DFT results

the gas-phase protolysis MoCl4 + HI → MoCl3I + HCl | ωB97M-V//ωB97X-D3(BJ) (remark: this method missed its lab check on activation energies) | enthalpy of activation at 298 K (triplet pathway, from separated reactants) 56.2 kJ/mol
abstraction CrO2Cl2(g) + H(g) → CrO2Cl(g) + HCl(g) | ωB97M-V//ωB97X-D3(BJ) (remark: this method missed its lab check on activation energies) | activation enthalpy at 298 K relative to the separated reactants on the doublet surface 21.4 kJ/mol
gas-phase reaction WF6 + B(OH)(OSiH3)2 → W(OB(OSiH3)2)F5 + HF, second reactant: a molecular model of boron's hydroxyl; surface modeled: silica | PW6B95-D3(BJ)//ωB97X-D3(BJ) (remark: not checked against measurements) | activation enthalpy at 298 K relative to the separated reactants on the singlet surface 77.3 kJ/mol
gas-phase reaction HfI4 + cyclo[CH2SiH2CH2SiH2] → Hf(CH2SiH2CH2SiH2I)I3, second reactant: a molecular model of a carbosilane ring of two Si; surface modeled: a low-k organosilicate | r2SCAN-D4//ωB97X-D3(BJ) (remark: not checked against measurements; another of the model's groups binds in the highest saddle, which may lie too low) | activation enthalpy at 298 K relative to the separated reactants on the singlet surface 96.6 kJ/mol
SiH2I2 + SiH4 → SiH3SiH2I + HI (silylation, gas phase) | CCSD(T)//ωB97X-D3(BJ) (remark: not checked against measurements; its basis overbinds saddles with such heavy atoms, so the barrier is probably too low) | activation enthalpy at 298 K relative to the separated reactants on the singlet surface 206.8 kJ/mol
gas-phase reaction of Ni(CO)3 with CH4 giving the oxidative-addition product NiH(CH3)(CO)3 | CCSD(T)//ωB97X-D3(BJ) (remark: the same calculation in ωB97M-V missed its lab check on activation energies; a large T1 diagnostic; a far lower saddle may exist; its basis overbinds saddles with such heavy atoms, so the barrier is probably too low) | activation enthalpy at 298 K relative to the separated reactants on the singlet surface 197.9 kJ/mol
gas-phase reaction ZrCp(NMe2)3 + NH3 → Zr(NH2)(NMe2)3 + CpH | ωB97M(2)//PBE0-D3(BJ) (remark: not checked against measurements; the barrier from the reactants' complex may be much higher) | enthalpy of activation at 298 K (one step, relative to separated reactants) 137.7 kJ/mol
gas-phase abstraction Cu(acac)2 + H → Cu(CH3C(O)CHC(CH2)O)(acac) + H2, acac: acetylacetonate | ωB97M-V//ωB97X-D3(BJ) (remark: this method missed its lab check on activation energies) | enthalpy of activation at 298 K (triplet pathway, from separated reactants) 29.6 kJ/mol
addition RuO4(g) + H2(g) → RuO2(OH)2(g) | PBE0-D3(BJ)//ωB97X-D3(BJ) (remark: not checked against measurements) | activation enthalpy at 298 K relative to the separated reactants on the singlet surface 44.6 kJ/mol
gas-phase reaction MoI3 + NH3 → MoI2(NH2) + HI | ωB97M(2)//PBE0-D3(BJ) (remark: not checked against measurements; the barrier from the reactants' complex may be much higher) | enthalpy of activation at 298 K (one step, relative to separated reactants) 74.8 kJ/mol
gas-phase reaction Ru(chd)(CO)2 + Si(OH)(CH3)(OSiH3)2 → RuH(OSi(CH3)(OSiH3)2)(chd)(CO)2, second reactant: a molecular model of a silanol beside a methyl; surface modeled: a low-k organosilicate; chd: 1,3-cyclohexadiene | PBE0-D3(BJ)//ωB97X-D3(BJ) (remark: not checked against measurements; part of the path wasn't followed, so the barrier may be higher) | activation enthalpy at 298 K relative to the separated reactants on the singlet surface 66.5 kJ/mol
gas-phase reaction Nb(NEt2)5 + NH3 → Nb(NH2)(NEt2)4 + HNEt2 | r2SCAN-D4//PBE0-D3(BJ) (remark: not checked against measurements; the barrier from the reactants' complex may be much higher) | enthalpy of activation at 298 K (one step, relative to separated reactants) 35.3 kJ/mol
abstraction Al(CH3)3(g) + OH(g) → Al(CH2)(CH3)2(g) + H2O(g) | CCSD(T)//ωB97X-D3(BJ) (remark: the same calculation in ωB97M-V missed its lab check on activation energies; the saddle lies below the separated products) | activation enthalpy at 298 K relative to the separated reactants on the doublet surface -106.4 kJ/mol
gas-phase reaction AlMe2(NiPr2) → AlHMe2 + iPrN=CMe2 | ωB97M(2)//PBE0-D3(BJ) (remark: not checked against measurements; the saddle lies below the separated products) | enthalpy of activation, ΔH‡, at T = 298 K for one step 133.1 kJ/mol
the gas-phase reaction Hf(iPr)(OMe)3 → HfH(OMe)3 + propene | CCSD(T)//PBE0-D3(BJ) (remark: not checked against measurements) | enthalpy of activation, ΔH‡, at T = 298 K for one step 149.0 kJ/mol
gas-phase reaction MoHCl3(NCMe)2 → MoCl2(NCMe)2 + HCl, NCMe: acetonitrile | ωB97M(2)//PBE0-D3(BJ) (remark: not checked against measurements; the products need a change of spin) | enthalpy of activation, ΔH‡, at T = 298 K for one step 147.4 kJ/mol
gas-phase reaction S(OEt)2 → SH(OEt) + MeCHO | PBE0-D3(BJ) (remark: not checked against measurements) | enthalpy of activation, ΔH‡, at T = 298 K for one step 202.6 kJ/mol | Δ‡S (one step, 298 K, 1 bar) -4 J/(mol K)
the gas-phase reaction Al(CH3CH(CH3)O)(CH3)2 + Si(OH)2(OSiH3)2 → Al(OSi(OH)(OSiH3)2)(CH3CH(CH3)O)(CH3) + CH4, second reactant: a molecular model of a geminal silanol; surface modeled: silica | PBE0-D3(BJ)//ωB97X-D3(BJ) (remark: not checked against measurements) | activation enthalpy at 298 K relative to the separated reactants on the singlet surface -52.0 kJ/mol
gas-phase reaction Nb(NEt2)5 → Nb(NHEt)(NEt2)4 + C2H4 | ωB97M(2)//PBE0-D3(BJ) (remark: not checked against measurements) | enthalpy of activation, ΔH‡, at T = 298 K for one step 269.9 kJ/mol
gas-phase silylation SiH(N(CH3)2)3 + SiH4 → CH3N(CH3)Si(N(CH3)2)(SiH3)N(CH3)CH3 + H2 | PW6B95-D3(BJ)//ωB97X-D3(BJ) (remark: not checked against measurements) | activation enthalpy at 298 K relative to the separated reactants on the singlet surface 263.0 kJ/mol
the gas-phase reaction AsH2(OtBu) → AsH2(OH) + Me2C=CH2 | PBE0-D3(BJ) (remark: not checked against measurements) | enthalpy of activation, ΔH‡, at T = 298 K for one step 220.5 kJ/mol | Δ‡S (one step, 298 K, 1 bar) 18 J/(mol K)
SiF4 + HCOOH → SiF3OCHO + HF (gas-phase protonolysis) | ωB97M-V//ωB97X-D3(BJ) (remark: this method missed its lab check on activation energies; the saddle lies below the separated products) | activation enthalpy at 298 K relative to the separated reactants on the singlet surface 43.1 kJ/mol
gas-phase reaction AlMe2(vinyl) → AlHMe2 + C2H2 | ωB97M(2)//PBE0-D3(BJ) (remark: not checked against measurements) | enthalpy of activation, ΔH‡, at T = 298 K for one step 195.0 kJ/mol
gas-phase reaction CH3CH(CH3)OH → CH3CHCH2 + H2O | ωB97M-V//PBE0-D3(BJ) (remark: this method missed its lab check on main-group barriers) | ΔH‡ at 298 K for one step 264.4 kJ/mol